ordered In₀.₆Ga₀.₂Al₀.₂N (space group R3m, no. 160) | MACE-MPA-0+D3(BJ) (machine-learned potential) | formation energy: -0.36 eV/atom
Ag₃V (space group Pm3̄m, no. 221) | PW91 | magnetic moment: 0.87 μB/atom
gamma-TiAl (space group P4/mmm) | DFT (PBEsol) | elastic constant C13: 89.59 GPa | elastic constant C33: 170.4 GPa | elastic constant C44: 117.2 GPa | Poisson's ratio (Hill average): 0.257 | longitudinal speed of sound in a polycrystal: 7.327 km/s | transverse speed of sound in a polycrystal: 4.191 km/s [measured: TiAl (γ, P4/mmm): Poisson's ratio 0.238]
MoNi (space group P4/mmm, no. 123), (001)-plane biaxial strain: +1.6% | DFT-LDA (remark: without LO-TO splitting) | highest zone-center phonon: 237 cm-1
LiRhSc2 (space group Fm-3m) | DFT-LDA | calculated band gap: 0.00 eV
N₅Ta₂W₃ (space group Cm, no. 8), (010)-plane biaxial strain: +1.5% | r2SCAN meta-GGA | lattice constant a: 12.77 Å | lattice constant b: 2.869 Å | lattice constant c: 5.874 Å | density: 15.27 g/cm³ | mean distance to the nearest neighbour: 2.211 Å | shortest distance from Ta to its first shell of neighbours: 2.209 Å
AuPd (space group R3̄m, no. 166), (0001)-plane biaxial strain: +0.8% | DFT (PBEsol) | volume: 15.9 Å³/atom
ordered Ga₀.₅AlIn₀.₅O₃ (space group R3, no. 146) | r2SCAN meta-GGA | lattice constant a: 5.026 Å | lattice constant c: 13.41 Å | density: 5.678 g/cm³ | mean distance to the nearest neighbour: 1.920 Å | shortest distance from Al to its first shell of neighbours: 1.886 Å | longest distance from Al to its first shell of neighbours: 2.003 Å